With MACE-MPA-0 (machine-learned potential), we obtain for HfTiN2 in P4/mmm (on the lattice of HfZrN2) a compression modulus of 183 GPa.

With GGA-PBEsol, we obtain for rhombohedral ordered Hf0.25Zr0.75N in R-3m (-2.25% uniaxial strain parallel to [0001]) a volume per atom of 11.6 Å³ per atom.

Calculations on ScYTi2O6 in R32 (at 4.5 GPa) with WC yield a net magnetic moment μ of 0.18 μB/atom.

Calculations on tetragonal Au3Se2 in P-421m with GGA-PBEsol yield a near-Fermi-level density of states (DOS, window half-width ≈ 0.2 eV) of 0.713 states/eV per atom.

With GGA-PBEsol, we obtain for orthorhombic cadmium monosulfide in Cmcm (at the lattice parameters of MnS) a compression modulus of 96 GPa. In experiments on unstrained CdS (P63mc), the bulk modulus is 61.5 GPa.

Calculations on Hf2ZrS6 in P-3m1 (+1.5% uniaxial strain along [1-100], other dimensions held) with PBE+D3(BJ) (remark: without LO-TO splitting) yield an ω_max(Γ) of 341 1/cm.

Calculations on orthorhombic Al4GaIn2As7 in Imm2 with PET-OMAD-S (machine-learned potential) yield a Debye temperature from elastic constants of 302.0 K.

With MACE-MPA-0+D3(BJ) (machine-learned potential), we obtain for beta-AlGaO3 (+3% uniaxial strain parallel to [010]) a total energy per atom referenced to zero strain of 7.501 meV/atom and a uniaxial stress σ (positive in tension) of 7.770 GPa.

With LDA, we obtain for trigonal Na3Cl2I in P-3m1 an electron band mass of 0.35 m_e.

Calculations on trigonal Sn2Hg4S5Te in P3m1 (P = 0.5 GPa) with r²SCAN yield a volumetric strain of -0.738 %.

Calculations on NiAs-type molybdenum mononitride in P63/mmc (+4.5% shear deformation between [11-20] and [0001]) with GGA-PBEsol yield a near-Fermi-level density of states (DOS, window half-width ≈ 0.2 eV) of 0.471 states/eV per atom, an average Fermi velocity of 6.802 10⁵ m/s, a total energy per atom referenced to zero strain of 18.49 meV/atom and a shear stress component of 13.23 GPa.

Calculations on tetragonal ordered Sc0.75Al0.25N in I4/mmm with r²SCAN yield a volume per atom of 10.7 Å³ per atom.

With GGA-PBE, we obtain for Ir3MgN in Pm-3m a crystal density of 14.84 g cm⁻³, a mean NN distance of 2.219 angstrom, a unit-cell parameter a of 4.098 angstrom and a mean distance between the magnesium site and the 12 closest atoms of 2.898 angstrom.

Calculations on rhombohedral ordered AlAs0.6Sb0.4 in R3m with MACE-MPA-0+D3(BJ) (machine-learned potential) yield an elastic stiffness constant C44 of 26.26 GPa.

Calculations on Ag2S in Cmcm (+1.2% biaxial strain in the (100) plane) with GGA-PBEsol yield a lowest zone-centre optic mode frequency (negative when imaginary) of 25.12 1/cm.

Calculations on monoclinic NiCoGeSi in P21 (ε_biax = -1% in the (001) plane) with PET-MAD-S 1.6 (machine-learned potential) yield a volume per atom of 11.4 Å³ per atom.

With LDA, we obtain for cubic SnZn6O8 in Fm-3m a formation energy of -1.59 eV atom⁻¹.

Calculations on orthorhombic ordered Ta0.75Nb0.25S2 in Imm2 with PBE+D3(BJ) yield a formation energy of -1.17 eV atom⁻¹.

Calculations on rhombohedral B2NP in R3m (+2.4% uniaxial strain parallel to [0001]) with LAK yield a calculated minimum direct energy gap of 1.490 eV.

Calculations on tetragonal TeSe in P4/mmm (-2.25% uniaxial strain parallel to [110]) with GGA-PBEsol yield a unit-cell parameter a of 4.165 angstrom, a cell parameter along the c axis of 3.005 angstrom, a crystal density of 6.585 g cm⁻³, a mean NN distance of 2.897 angstrom, a shortest center-to-vertex distance in the Te coordination polyhedron of 2.897 angstrom and a maximum first-shell Te–neighbour separation r_max of 3.005 angstrom.

Calculations on tetragonal SnTi2PbO6 in P4/mmm with PW91 (remark: doubtful: it includes the strain energy of another functional's geometry) yield a formation energy of -2.25 eV atom⁻¹.

Calculations on Cu3PS4 in Pm with WC yield a near-Fermi-level density of states (DOS, window half-width ≈ 0.4 eV) of 0.425 states/eV per atom.

With TPSS, we obtain for triclinic HfIn8SiO16 in P-1 (P = 6 GPa) (remark: doubtful) a hole effective mass (harmonic mean over directions) of 4.013 m_e.

Calculations on monoclinic AlGaIn2O6 in Cm with WC yield a formation energy of -2.02 eV atom⁻¹.

Calculations on monoclinic titanium orthosilicate in P21/c with GGA-PBEsol (remark: without LO-TO splitting) yield an ω_max(Γ) of 846 1/cm.

With PET-OMAD-S+D3(BJ) (machine-learned potential), we obtain for monoclinic Ga2SbBr in Cm a formation energy of -0.21 eV atom⁻¹.

Calculations on tetragonal NiCoSi4 in P4/mmm (P = 3 GPa) with revPBE yield a near-Fermi-level density of states (DOS, window half-width ≈ 0.2 eV) of 0.180 states/eV per atom.

Calculations on orthorhombic InSc5N6 in Cmmm with GGA-PBE yield an electron band mass of 0.26 m_e.

With GGA-PBEsol, we obtain for a freestanding sheet of titanium disulphide an average in-plane Young's modulus of the sheet of 81.46 N/m.

With GGA-PBE, we obtain for cubic CsHgCl3 in Pm-3m (+0.75% uniaxial strain along [110]) (remark: without LO-TO splitting) an ω_max(Γ) of 192 1/cm.

Calculations on cubic PbCdLi2 in Fm-3m with WC yield a near-Fermi-level density of states (DOS, window half-width ≈ 0.2 eV) of 0.341 states/eV per atom and an average Fermi velocity of 10.45 10⁵ m/s.

Calculations on wurtzite CuCl in P63mc (+1% biaxial strain in the (0001) plane, other dimensions held) with GFN1-xTB (tight binding) yield a calculated band gap of 1.78 eV. Measurements on unstrained CuCl (phase not stated) find a band gap of 3.43 eV (4.2 K).